Simulation summary

RhPd, (11-20) film, about 10 Å thick, with Au for the outermost Pd
functional: r²SCAN
electron work function: 4.98 eV

K2SrCdBi2 [P-4m2]
functional: PET-OMAD-S (machine-learned potential)
elastic-constant Debye temperature T_D: 137.6 K

AuAg4 [I4/mmm]
functional: PBEsol
DOS within ~0.2 eV of E_F: 0.244 states/eV per atom
polycrystalline shear modulus in the Voigt-Reuss-Hill approximation: 34.14 GPa
polycrystalline Young's modulus (Hill): 94.17 GPa
C11: 192.7 GPa
C12: 83.15 GPa
C13: 115.3 GPa

tetragonal Sc3Ru2Co(110) surface [P4/mmm], 8.9 Å film
functional: r²SCAN
DOS within ~0.2 eV of E_F: 0.916 states/eV per atom

tetragonal Pt2Au(110) surface [I4/mmm], 9.9 Å film
functional: LDA (VWN)
calculated bandgap energy: 0.00 eV

ScCu4P2 [R-3m], (11-20) surface, 9.8 Å film
functional: PBEsol
γ_surf: 1.34 J/m²

monoclinic Ir3Rh5Sn4 [Pm]
functional: r²SCAN
enthalpy of formation: -0.22 eV/atom

rhombohedral Hf3Ti4N7 [R3m], substitutional oxygen impurity at the nitrogen site (site 1 of 7), 14.3% O
functional: rev-vdW-DF2
DOS within ~0.4 eV of E_F: 0.419 states/eV per atom

tetragonal MgLaRhSi2(100) surface [I-4m2], 10.3 Å film
functional: vdW-DF-cx
calculated bandgap energy: 0.00 eV

triclinic Zn2As2O7 [P-1]
functional: r²SCAN
lattice parameter along the a axis: 4.833 Å
lattice parameter b: 5.491 Å
unit-cell edge length c: 10.62 Å
volumetric mass density: 4.934 g/cc
mean nearest-neighbour distance: 1.743 Å
mean Zn–neighbor distance (5 nearest neighbors): 2.071 Å

monoclinic FePS [P21/c], substitutional osmium impurity at the iron site, 1 in 12
functional: optB86b-vdW
calculated largest gap near E_F: 0.514 eV
calculated highest occupied to lowest unoccupied eigenvalue gap: 0.514 eV
experiment: undoped FePS (arsenopyrite type, P21/c): band gap 0.25 eV (ceramic, thermal gap, from data above 500 K, resistivity versus temperature)

trigonal Ba3Si6N2O12 [P-3], substitutional carbon impurity at the nitrogen site, 1 in 4
functional: r²SCAN
total spin magnetic moment of the cell: 1 Bohr magnetons
max. atomic spin moment m_s: 0.369 Bohr magnetons

orthorhombic LaRhIn2 [Cmcm], substitutional iron impurity at the rhodium site, 1 in 8
functional: PBEsol
substitutional energy: 1.64 eV

triclinic NaAuI4O12 [P1], substitutional tungsten impurity at the iodine site (site 2 of 4), 1 in 8
functional: r²SCAN
remark: doubtful: two programs disagree under PBEsol
substitutional energy: -5.97 eV

monoclinic Mn2Fe2Pt4Ni5 [Cm]
functional: SOGGA
DOS within ~0.4 eV of E_F: 0.941 states/eV per atom
spin polarization near the Fermi level: -18.13 %
max. atomic spin moment m_s: 3.416 Bohr magnetons

trigonal V3MnGa2C2 [P3m1]
functional: r²SCAN
remark: doubtful: it includes the strain energy of another functional's geometry
enthalpy of formation: -0.49 eV/atom

Sc4Te4Se [C2/m]
functional: LDA
calculated bandgap energy: 0.00 eV

cubic RhPSe(001) surface [P213], 11.6 Å film
functional: HSE06
electron affinity (EA): 4.77 eV

tetragonal Sr2FeO3F [I4mm], substitutional magnesium impurity at the iron site, 1 in 4
functional: r²SCAN+rVV10
calculated largest gap near E_F: 0.984 eV
calculated highest occupied to lowest unoccupied eigenvalue gap: 0.000 eV

triclinic LaTiO3 [P-1], neutral lanthanum self-interstitial, 30-atom cell
functional: r²SCAN+SOC
DOS within ~0.4 eV of E_F: 0.337 states/eV per atom

Hf4Se5Te3 [Pm]
functional: r²SCAN+D3(BJ)
lattice parameter along the a axis: 6.531 Å
lattice parameter b: 7.673 Å
unit-cell edge length c: 6.630 Å

orthorhombic Ta5WMo6 [Immm], neutral nitrogen at an interstitial site, 24-atom cell
functional: r²SCAN
maximum change in position of a host atom: 0.287 Å

hexagonal SrPdP [P-6m2]
functional: SevenNet-0 (machine-learned potential)
minimum optical phonon frequency ω_min at the Γ point (imaginary modes negative): 77.49 cm-1

rhombohedral PtTe [R-3m], substitutional zinc impurity at the platinum site, 1 in 14
functional: HSE06
DOS within ~0.4 eV of E_F: 0.370 states/eV per atom

Cu3AsS4 [P-43m], neutral As-on-S antisite, 32-atom cell, from the pure elements
functional: HSE06
remark: doubtful: it includes the strain energy of another functional's geometry
formation enthalpy: 1.43 eV

MnCoO4 [Imma], Fe substituting for Mn, 1 in 4
functional: r²SCAN
remark: doubtful
substitutional energy: 1.69 eV

monoclinic ordered Al0.375In0.625P0.25Sb0.75 [Pm]
functional: r²SCAN
volumetric mass density: 4.926 g/cc
mean nearest-neighbour distance: 2.636 Å
lattice parameter along the a axis: 7.654 Å
lattice parameter b: 4.410 Å
unit-cell edge length c: 14.68 Å
lattice parameter β (conventional cell): 99.93 °

orthorhombic TaFeAs [Pnma], neutral tantalum on the iron site, 24-atom cell, from the pure elements
functional: MS1
remark: doubtful: it includes the strain energy of another functional's geometry
formation enthalpy: 1.81 eV

monoclinic Na2ScCrSe4 [P2/m], substitutional arsenic impurity at the selenium site (next to 1 Cr, 3 Na and 2 Sc), 1 in 16
functional: PBEsol
total spin magnetic moment of the cell: 11 Bohr magnetons
max. atomic spin moment m_s: 2.904 Bohr magnetons

tetragonal Cr8N [P42/mnm]
functional: HSE06
remark: doubtful: it includes the strain energy of another functional's geometry
enthalpy of formation: 0.88 eV/atom

tetragonal AgAl4 [I4/mmm], substitutional cadmium impurity at the silver site, 1 in 5
functional: r²SCAN+rVV10
remark: doubtful
DOS within ~0.4 eV of E_F: 0.330 states/eV per atom

fluorite-type CoSi2, substitutional indium impurity at the cobalt site, 1 in 16
functional: HSE06
DOS within ~0.4 eV of E_F: 0.239 states/eV per atom